Simulation summary

With B3LYP-D4/C-PCM, we obtain for the second transition state in the aqueous cleavage of the W-O bond of WO2(OH)-OWO2OH (a cluster model of WO3) by two HF (3 further explicit waters, etchant at 1 mol/L, its parts already together, a path on which the metal first binds the new group; at this point: H transfer) a d(W–O) for the bond to the leaving group of 2.001 Å and an absolute value of the imaginary frequency of 86 cm⁻¹.